DFT results

Within DFT-r2SCAN, LiIn2 in P-3m1 is found to have a ρ$_{el}$-ph (T = 300 K, lowest-resistivity direction) of 12.02 μΩ·cm, a maximum-to-minimum directional resistivity ratio of 3.38, a phonon-limited resistivity at 77 K from the Ziman formula (r2SCAN) of 3.39 μΩ·cm, a r2SCAN phonon-limited TCR at 300 K of 0.345 % per K, a Drude relaxation time at 300 K (r2SCAN) of 6.5 fs and an intraband plasma energy at the r2SCAN level of 6.91 eV. Within DFT-r2SCAN, SnGeSi2 in I-42d is found to have a magnetization M of 0.00 Bohr magnetons per atom. Within r²SCAN+rVV10 with independent particles and HSE06's gap, Rb$_2$ZrS$_3$ in #63 (gap: HSE06, wavelength: 589, thickness: 500) is found to have an ε$_∞$ (IPA) of 4.39. aluminium orthovanadate in #152 was studied in DFT-r2SCAN, where its computed minimum direct energy gap equals 4.02 eV.